Simulation summary

Calculations on interstitial H near the interface of SiO2 on relaxed Si0.25Ge0.75(001) (amorphous SiO2 layer, 5.7 Å away from interface 2, bonded to 1 oxygen when the charge is +1 and to 1 silicon when it is -1) with TASK (remark: one site in one model; one charge is only metastable; its depth differs with its charge; the same calculation in HSE06 missed its lab check) yield an ε(+1/-1) − E_VBM, Si0.25Ge0.75 of -0.20 eV and an ε(0/-1) − E_VBM, Si0.25Ge0.75 of -0.82 eV.